{"compound": "GeSe₂(110) slab", "space_group": "I-42d, No. 122", "system": "film 15.0 angstroms in thickness", "method": "LDA", "E_vac − E_VBM [eV]": 6.31}
{"compound": "ordered Zr₀.₇₅Ti₀.₂₅C", "space_group": "Pm-3m, No. 221", "system": "neutral zirconium vacancy (VZr), 32-atom supercell", "method": "rSCAN", "density of states within about 0.4 eV of the Fermi energy [states/eV per atom]": 0.249}
{"compound": "zinc-blende AlAs", "space_group": "F-43m", "system": "(110) surface, 10.1 Å film", "method": "PBE", "surface energy per unit area [J/m²]": 0.72}
{"compound": "1T-RhTe2", "space_group": "P-3m1", "system": "(10-10) surface, 10.2 Å film", "method": "PBEsol", "WF [eV]": 4.75}
{"compound": "ordered Ga₂AsBr₀.₅Cl₀.₅", "space_group": "Pm, No. 6", "method": "LDA", "directionally averaged hole effective mass (harmonic mean) [mₑ]": 0.879}
{"compound": "ordered Ba₀.₅Sr₀.₅CaNCl", "space_group": "R3m, No. 160", "system": "sulfur-on-chlorine substitution (SCl) (next to 3 Ca and 3 Sr), 1 out of 8", "method": "PBE", "unit cell dimension a [Å]": 3.832, "unit-cell edge length c [Å]": 42.02, "average nearest-neighbor distance at the 6-coordinate dopant site [Å]": 2.945, "volumetric strain based on volume per atom [%]": -0.294}
{"compound": "Cs₂CaHgF₆", "space_group": "Fm-3m, No. 225", "method": "WC", "incompressibility [GPa]": 55}
{"compound": "GaAlNP(11-20) slab", "space_group": "P3m1, No. 156", "system": "film 5.3 angstroms in thickness", "method": "PBEsol", "electron affinity [eV]": 4.42}
{"compound": "Ge₂SnN₄", "space_group": "R3m, No. 160", "method": "PBEsol", "ρ [g/cm^3]": 6.857, "mean nearest-neighbour distance [Å]": 1.982, "unit cell dimension a [Å]": 6.006, "unit-cell edge length c [Å]": 14.88, "Sn–neighbour distance averaged over the 4 closest atoms [Å]": 2.079}
{"compound": "theta-Al₂Cu(101) slab", "space_group": "I4/mcm, No. 140", "system": "film 7.5 angstroms in thickness", "method": "optB88-vdW", "surface energy per unit area [J/m²]": 1.07}
{"compound": "Ge(111) slab", "system": "10.0-Å-thick slab passivated with hydrogen", "method": "LDA", "surface energy γ relative to the bulk crystal and gas-phase H₂ [J/m²]": 0.166}
{"compound": "BiSbSeTe₂", "space_group": "C2/m, No. 12", "system": "nanosheet, 1 monolayer", "method": "r2SCAN+D4", "E_vac − E_VBM [eV]": 5.25}